Simulation summary

Within GGA-PBEsol, the band of the O-H stretch of hydrogen-bonded OH bonded to Si (one mode per cell) at the reacting site after the step O-Si(SiCl3)Cl2* + H2O → O-Si(SiCl3)Cl(OH)* + HCl (earlier: Si2Cl6 binds at O-H and loses Cl as HCl; SiCl3 = trichlorosilyl) on amorphous InGaZnO₄ with a surface OH density of 6.9 nm⁻² (1.2 nm² cell) (remark: not checked against measurements; one small patch, and a learned potential made the glass; another conformer than in r2SCAN+rVV10; the product may have lower forms) is found to have an IR intensity per cell with the field normal to the surface of 400 km/mol.